First-principles data

When SnHgCa2 [Fm-3m, No. 225] is calculated with r2SCAN meta-GGA, the ρ is 5.93 g/cm3, the energy relative to the most stable decomposition products is -45 meV atom⁻¹ and the atomization energy per atom is 2.71 eV per atom.